DFT results

Pd_6 cluster supported on a MoTe$_2$ monolayer, lowest-energy structure found, unreacted with the surface | r²SCAN+rVV10 (remark: this method missed its lab check; rests on an intact structure that is metastable against reacting with the surface) | splitting energy into 4-atom + 2-atom adsorbed clusters 0.96 eV | splitting energy into 3-atom + 3-atom adsorbed clusters 0.75 eV
a 6-atom Ag cluster on bare InP(110), lowest form found, unreacted with the surface | HSE06+D3(BJ)//r²SCAN+rVV10 (remark: the same calculation in r2SCAN+rVV10 missed its lab check; includes a change of depth between the clusters; a larger cell may hold a lower, longer shape) | splitting energy into 4-atom + 2-atom adsorbed clusters -0.33 eV